formula & space group & case & functional & remark & result & expt. \\
\hline
CuTlSe$_2$ & I-42d, tetragonal & - & r2SCAN & - & elastic shear modulus 20 GPa; Young's modulus E 53 GPa & - \\
Pb$_6$Co$_4$Mn & Cm, monoclinic & (110) surface plane & r2SCAN & - & specific surface energy 0.3 J m⁻² & - \\
Ag$_4$Ba$_3$As$_4$ & Immm, orthorhombic & - & HSE06 & - & theoretical electronic band gap 0.0 eV & - \\
FeSr$_2$H$_6$ & Fm-3m, cubic & - & r²SCANh & - & mean atomic volume 11 Å³/atom & - \\
L10 NiPt & P4/mmm & - & r2SCAN & - & net spin moment 0.6 μB/atom & NiPt (disordered, Fm-3m): saturation moment per atom = 0.25 μB (disordered, vibrating sample magnetometer) \\
chalcopyrite MgSiP2 & I-42d & - & diffusion Monte Carlo on cohesion (with LDA's fixed nodes, against r²SCAN) & - & cohesive energy correction ΔE$_{coh}$ from diffusion quantum Monte Carlo -0.06 eV atom⁻¹ & - \\
ZrV3O9 & Cc & - & HSE06 & the magnetic order is undecided & net spin moment 0.1 μB/atom & - \\
Ru$_2$Si & Pnma, orthorhombic & - & r2SCAN & - & formation enthalpy -0.4 eV atom⁻¹ & - \\
Mn$_2$Co$_2$MgO$_8$ & Imm2, orthorhombic & - & r²SCAN+U & - & net spin moment 0.0 μB/atom & - \\
Al$_3$Fe$_2$ & I4/mmm, tetragonal & - & r2SCAN & - & net spin moment 0.0 μB/atom & - \\
ZnNi$_3$Ti$_2$ & P-3m1, trigonal & - & r2SCAN & the magnetic order is undecided & maximum atomic magnetic moment μ$_{max}$ 0.17 Bohr magnetons; volume magnetization μ$_{0M}$ 0.00 T; absolute spin polarisation at the Fermi level 0.00 %; lowest energy among non-FM spin configurations, referenced to FM 0.0 meV per magnetic atom & - \\
Ba$_4$P$_2$O & Cmce, orthorhombic & (010) surface plane & r2SCAN & - & IP 2.8 eV & - \\
AlK$_2$H$_4$F & P4/mmm, tetragonal & - & AFQMC on cohesion (against r²SCAN) & - & auxiliary-field quantum Monte Carlo correction to the cohesive energy 0.00 eV atom⁻¹ & - \\
V$_2$Ga$_4$O$_9$ & P-3c1, trigonal & - & HSE06 & - & theoretical electronic band gap 2.5 eV & - \\
CdHg$_2$S$_3$ & Cc, monoclinic & - & HSE06 & - & theoretical minimum direct band gap 0.95 eV & - \\
Cd$_2$HgO$_3$ & R-3m, rhombohedral & - & r2SCAN & - & formation enthalpy -1.0 eV atom⁻¹ & - \\
LiRbCl$_2$ & Cmcm, orthorhombic & - & r2SCAN & - & net spin moment 0.0 μB/atom & - \\
CuY$_2$Se & Cmcm, orthorhombic & - & r²SCAN+rVV10 & - & mean atomic volume 23 Å³/atom & - \\
HfMnF$_6$ & Fm-3m, cubic & - & PET-OMat corrected by r²SCAN & - & maximum minus minimum axial CTE (300–800 K, MD with a DFT-corrected MLIP) 0.0 ×10⁻⁶ K⁻¹ & - \\
alpha-potassium alanate & - & (210) surface plane & r2SCAN & - & specific surface energy 0.1 J m⁻² & - \\
Hg8Se7S & F-43m & - & r²SCAN+rVV10 & - & mean atomic volume 29 Å³/atom & - \\
Th$_3$AsN$_3$ & R-3, rhombohedral & - & r2SCAN & - & formation enthalpy -1.8 eV atom⁻¹ & - \\
KCsTe$_3$ & Cmc2$_1$, orthorhombic & - & HSE06 & - & net spin moment 0.0 μB/atom & - \\
Heusler MnCo$_2$Sb & Fm-3m, cubic & (110) surface plane & r2SCAN & - & WF 4.4 eV & - \\
Ga$_4$Ni$_3$Sr$_3$ & R3m, rhombohedral & - & r2SCAN & - & elastic shear modulus 32 GPa; Young's modulus E 82 GPa & - \\
Ca3GaN & Pm-3m & (111) surface & r2SCAN & - & WF 3.5 eV & - \\
KCu2TaS4 & Ama2 & - & r²SCANh & - & net spin moment 0.0 μB/atom & - \\
Cu$_2$SiSeS$_2$ & Imm2, orthorhombic & - & r2SCAN & - & net spin moment 0.0 μB/atom & - \\
AlTeI & Pnnm, orthorhombic & - & diffusion Monte Carlo on cohesion (with LDA's fixed nodes) & - & DMC atomization energy per atom 3.14 eV atom⁻¹ & - \\
BaSn3S4 & R-3m & - & r²SCAN+rVV10 & - & elastic shear modulus 29 GPa; Young's modulus E 75 GPa & - \\
spinel cobalt manganite & - & - & r²SCAN+U & - & compression modulus 155 GPa & - \\
Cu$_3$PdCa$_4$ & Pmm2, orthorhombic & - & derived from VASP (r²SCAN) and from the RPA on formation and cohesion (on r²SCAN's orbitals) & - & absolute difference between the RPA and DFT formation energies 0.009 eV atom⁻¹ & - \\